At the ωB97M-V/C-PCM//B3LYP-D4 with no outer waters and a literature proton hydration energy level, the aqueous equilibrium [Ga(CH3N5)2(OH)2(H2O)2]⁺ ⇌ [Ga(CH2N5)(CH3N5)(OH)2(H2O)] + H2O + H⁺ (ligand, in any protonation state: 5-aminotetrazolate) (remark: the same calculation in ωB97M-V/SMD missed its lab check) shows an acid dissociation constant (pKa) at 25 °C of 1.1. At the DLPNO-CCSD(T)/CBS//B3LYP-D4 plus ωB97M-V/SMD solvation with no outer waters and a literature proton hydration energy level, the ionization of [RhCl(H2O)5]²⁺ in water to H⁺ and the conjugate base [RhCl(OH)(H2O)4]⁺ (remark: the same calculation in ωB97M-V/SMD missed its lab check; the method's mean absolute error on like measurements is 4.4 log units) shows an acid dissociation constant (pKa) at 25 °C of -1.4. At the ωB97M-V/C-PCM//B3LYP-D4 with no outer waters and a literature proton hydration energy level, the dissociation of [Hg(C2H3O2)(H2O)3]⁺ into [Hg(C2H3O2)(OH)(H2O)2] and H⁺ in aqueous solution (ligand, in any protonation state: acetate) (remark: the same calculation in ωB97M-V/SMD missed its lab check) shows an acid dissociation constant (pKa) at 25 °C of -5.0. According to ωB97M-V/SMD//B3LYP-D4 with 12 explicit outer waters, the dissociation of [Ru(C2H3O2)(H2O)5]⁺ into [Ru(C2H3O2)(OH)(H2O)4] and H⁺ in aqueous solution (ligand, in any protonation state: acetate) (remark: this method missed its lab check; the method's mean absolute error on like measurements is 1.6 log units) has an acid dissociation constant (pKa) at 25 °C of 9.8 and a standard Gibbs free energy of reaction at 25 °C of 55.9 kJ mol⁻¹. At the r2SCAN-D4/SMD//B3LYP-D4 with 12 explicit outer waters level, the dissociation equilibrium [La(C6H5O2)(H2O)7]²⁺ ⇄ H⁺ + [La(C6H4O2)(H2O)6]⁺ + H2O in aqueous medium (ligand, in any protonation state: catecholate) (remark: the same calculation in ωB97M-V/SMD missed its lab check; the method's mean absolute error on like measurements is 2.6 log units) shows an acid dissociation constant (pKa) at 25 °C of 1.1. According to DLPNO-CCSD(T)/CBS//B3LYP-D4 plus ωB97M-V/SMD solvation with no outer waters and a literature proton hydration energy, the aqueous equilibrium [Bi(C2H8NO)(OH)(H2O)5]³⁺ ⇌ [Bi(C2H7NO)(OH)(H2O)3]²⁺ + 2 H2O + H⁺ (ligand, in any protonation state: ethanolamine) (remark: the same calculation in ωB97M-V/SMD missed its lab check; the method's mean absolute error on like measurements is 4.4 log units) has an acid dissociation constant (pKa) at 25 °C of -5.0. According to DLPNO-CCSD(T)/CBS//B3LYP-D4 plus ωB97M-V/SMD solvation with no outer waters and a literature proton hydration energy, the dissociation of [Pb(H2PO4)(H2O)4]⁺ into [Pb(HPO4)(H2O)4] and H⁺ in aqueous solution (ligand, in any protonation state: phosphate) (remark: the same calculation in ωB97M-V/SMD missed its lab check; the method's mean absolute error on like measurements is 4.4 log units) has an acid dissociation constant (pKa) at 25 °C of 5.5.